Computed values

amorphous In-Ga oxide (In:Ga = 3:1), O atom (bonded to 2 In and 1 Ga; 3.75 Å from the defect) at interstitial H (charge -1; as a hydroxyl; nearest metals In at 2.7 Å, In at 2.7 Å, In at 2.7 Å, Ga at 2.8 Å and In at 3.2 Å) by r²SCAN (remark: not checked against measurements; a learned potential made the glass; metals trap two of the electrons, and in HSE06 such forms are almost never as stable as charge +1; includes a lasting rearrangement of the glass; without the cell's charged background, about 0.2 eV higher per unit of positive charge; with the core hole its sign may differ) -> initial-state O 1s binding energy relative to the average for oxygen in the defect-free film -0.48 eV, initial-state oxygen 1s core-electron binding energy minus that of the same atom without the defect 0.42 eV
low-density a-InGaZnO₄ (ρ = 5.24 g/cm³), O atom (bonded to 2 Ga and 1 Zn; 3.86 Å from the defect) at an O vacancy holding two H (charge +2; as one H on metal and a hydroxyl; the missing O was bonded to 2 Ga and 1 Zn; nearest metals Ga at 1.8 Å, Zn at 2.0 Å, Ga at 2.7 Å, Zn at 3.1 Å and Zn at 3.6 Å) by r²SCAN (remark: not checked against measurements; a learned potential made the glass; without the cell's charged background, about 0.2 eV higher per unit of positive charge; with the core hole its sign may differ) -> initial-state O 1s binding energy relative to the average for oxygen in the defect-free film 0.54 eV, initial-state oxygen 1s core-electron binding energy minus that of the same atom without the defect 0.21 eV
amorphous In-Ga-Zn oxide (In:Ga:Zn = 1:1:2), O atom (bonded to 1 In and 2 Zn; 3.97 Å from the defect) at interstitial H (charge +1; as a hydroxyl; nearest metals Zn at 2.4 Å, Zn at 2.6 Å, Zn at 2.9 Å, In at 2.9 Å and In at 3.4 Å) by r²SCAN (remark: not checked against measurements; a learned potential made the glass; without the cell's charged background, about 0.2 eV higher per unit of positive charge; with the core hole its sign may differ) -> initial-state O 1s binding energy relative to the average for oxygen in the defect-free film -0.32 eV, initial-state oxygen 1s core-electron binding energy minus that of the same atom without the defect 0.06 eV
amorphous InGaZnO_x (In/Ga/Zn molar ratio 1/3/6), O atom (bonded to 1 Ga and 2 Zn; 2.92 Å from the defect) at an O vacancy (charge 0; the missing O was bonded to 1 Ga and 3 Zn; nearest metals Zn at 1.4 Å, Zn at 1.6 Å, Zn at 2.0 Å, Ga at 2.5 Å and Zn at 2.9 Å) by r²SCAN (remark: not checked against measurements; a learned potential made the glass; with the core hole its sign may differ) -> initial-state O 1s binding energy relative to the average for oxygen in the defect-free film -0.24 eV, initial-state oxygen 1s core-electron binding energy minus that of the same atom without the defect -0.16 eV